Computed values

Crystal & Symmetry & System & Functional & Remark & log₁₀ c$_{eq}$ (dissolved F atoms per host atom, T = 100 °C) & log₁₀ c$_{eq}$ (dissolved F atoms per host atom, T = 400 °C) & log₁₀ c$_{eq}$ (dissolved F atoms per host atom, T = 800 °C) \\
\hline
divanadium nitride (V$_2$N) & P$\bar{3}$1m & fluorine interstitial, at 1 bar F$_2$, assuming no compound formation & r2SCAN & not checked against measurements; beyond the dilute limit, so only a formal value & 4.2 & 0.1 & -1.7 \\